Q: What does HSE06 ΔSCF on r2SCAN+rVV10 geometries give for a surface Hf atom (bonded to 6 O and H, and to C of the adsorbate; 1.8 Å below the adsorbate-free surface's top heavy atom) beside intact adsorbed BMe3 on hydroxylated m-HfO2(-111) slab with 2.3 singly coordinated and 2.3 bridge-bonded OH groups per nm² of surface (at a coverage of 0.76/nm²) (remark: its lab check passed, but had no case like this; its calibration, in a metal, may not carry over; less sure for a transition metal in a compound)?
A: The E_B(Hf 4f7/2) (adsorbate-free surface E_vac = 0, calibrated to one experimental line) is 21.51 eV.